Simulation summary

a-SiN:H ([H] = 20 at.%, cell composition Si₄₄N₆₂H₂₆), reaction Si-N + H2 → Si-H + H-N of one molecule with one Si-N bond, product state at one 1.88 Å bond chosen for a low-energy transition state, attacked Si bonded to 4 N, leaving N bonded to 3 Si at 119° and 129° to that bond
functional: r2SCAN+rVV10
remark: the glass is a bond-switching model
d(Si–N) between the attacked and leaving atoms: 2.95 Å
distance between the attacked Si and the attacking H of the molecule: 1.46 Å
H(attacking)–H(transferred) distance: 1.93 Å
internuclear distance r from the migrating H to the leaving-group N: 1.02 Å